First-principles data

crystal  system  method  remark  segregation energy relative to the most stable site in bulk Cu (negative = favourable) [eV]
phosphorus diffusion along the CSL heterointerface of Cu(111) and N-terminated TaN(0001) in the WC structure  matched at 4:3 surface cells, rotated by 30°, TaN strained by -0.6% and -0.6%  RPBE  the same calculation in r2SCAN missed its lab check; an idealized interface  -0.38